Calculated properties

HfTaSe$_{4}$ (#12)
functional: PET-OMAD-S (machine-learned potential)
remark: doubtful: it includes the strain energy of another functional's geometry
energy of formation: -1.05 eV per atom

GeO$_{2}$ (#65), boron dopant on a germanium site (B$_{Ge}$) (site 2 of 2), under +0.75% of biaxial strain in the (110) plane, 25% B
functional: LAK
calculated widest gap near the Fermi level: 1.912 eV
calculated gap between filled and empty levels: 0.000 eV
experimental value: undoped GeO2 (amorphous): optical gap 5.6 eV (absorption edge, fused glass)

Al$_{3}$PAsSb (#156), neutral arsenic antisite on the phosphorus site (As$_{P}$), 24-atom cell, from the pure elements
functional: PBE+D3(BJ)
remark: doubtful: it includes the strain energy of another functional's geometry
defect formation energy: 0.16 eV

In$_{2}$PAs (#122)
functional: PET-OMat-S (machine-learned potential)
energy of formation: -0.23 eV per atom

LaYPd$_{5}$Zn$_{5}$ (#156), neutral palladium-site vacancy (V$_{Pd}$) (next to 6 Pd and 2 Zn), 36-atom cell
functional: DFT-PBE
density of states within about 0.4 eV of the Fermi level: 0.432 states/eV per atom

ScVAs$_{2}$Br$_{2}$ (#6), 2D sheet, 1 layer
functional: MACE-MPA-0+D3(BJ) (machine-learned potential)
cleavage energy: 0.39 J/m²

BaTaO$_{3}$ (#221), strontium dopant on a barium site (Sr$_{Ba}$), 1 in 8
functional: PET-OMAD-S (machine-learned potential)
substitution energy: 0.05 eV

LiBe$_{2}$PbGe (#129), arsenic dopant on a germanium site (As$_{Ge}$), 1 in 6
functional: DFT-PBE
lattice constant a: 3.958 Å
lattice constant c: 10.99 Å
mean distance from the doped site to its 4 nearest neighbours: 2.370 Å
change in volume per atom: 0.896 %

YTe (P63/mmc)
functional: DFT-PBE
lattice constant a: 4.233 Å
lattice constant c: 7.608 Å
density: 6.090 g/cm³
mean distance to the nearest neighbour: 3.097 Å
shortest distance between two atoms: 3.097 Å

B2 KCl, (1 1 0) facet, 8.1 Å film
functional: PBE+D4
remark: doubtful: it includes the strain energy of another functional's geometry
surface energy: 0.25 J/m²
experimental value: KCl (Fm-3m): surface energy 0.11 J/m² (298 K)

RhCuAl$_{4}$ (#97)
functional: DFT-PBEsol
remark: doubtful
energy of formation: -0.44 eV per atom

FeS$_{2}$, thin film exposing the (001) face, about 8 Å thick
functional: HSEsol
ionization potential: 6.04 eV

PdNiGe$_{2}$, thin film exposing the (100) face, about 9 Å thick (on the ordered crystal's own axes), with Pt for the outermost Ni
functional: DFT-PBE
density of states within about 0.2 eV of the Fermi level: 0.488 states/eV per atom

SnGeSeTe (#160), (11-20) facet, 6.3 Å film
functional: HSE03
electron affinity: 4.10 eV

Sb$_{4}$SeTe$_{5}$ (#2), neutral antimony-site vacancy (V$_{Sb}$) (next to 2 Se and 4 Te), 30-atom cell, from the pure elements
functional: r2SCAN+D3(BJ)
remark: doubtful: it includes the strain energy of another functional's geometry
defect formation energy: 1.46 eV

cubic perovskite BaZrO$_{3}$, scandium dopant on a zirconium site (Sc$_{Zr}$), 1 in 8
functional: DFT-HSE06
calculated gap between filled and empty levels: 0.000 eV

CdPbSeTe (#156), (11-20) facet, 11.6 Å film
functional: DFT-PBEsol
ionization potential: 4.84 eV

SnSb$_{2}$Te$_{4}$ (#166), 2D sheet, 1 layer
functional: rev-vdW-DF2
mean distance to the nearest neighbour: 3.073 Å
height between the outermost atoms: 11.16 Å
lattice constant a: 4.339 Å

rhombohedral BiFeO3 (R3c)
functional: DFT-r2SCAN
largest spin moment on one atom: 3.758 μB
experimental value: ordered moment 3.7 μB (perovskite, for Fe, neutron diffraction)

4H hexagonal Ag, (0001) facet, 4.8 Å film
functional: DFT-PBE
remark: doubtful
density of states within about 0.2 eV of the Fermi level: 0.300 states/eV per atom

AuAg (R-3m), (11-20) surface, 5.8 Å film
functional: DFT-PBE
remark: doubtful
density of states within about 0.2 eV of the Fermi level: 0.409 states/eV per atom

Ga$_{6}$As$_{5}$Sb (#1), neutral copper in an interstitial position (Cu$_{i}$), 24-atom cell, from the pure elements
functional: DFT-PBEsol
remark: doubtful
defect formation energy: 1.58 eV

Ruddlesden–Popper LiLaTiO$_{4}$, (1 0 0) facet, 7.5 Å film
functional: HSE06+D3(BJ)-ATM
calculated smallest direct gap: 4.545 eV

Pb$_{6}$SSe$_{5}$ (#12)
functional: DFT-PBE
volume: 29.6 Å³ per atom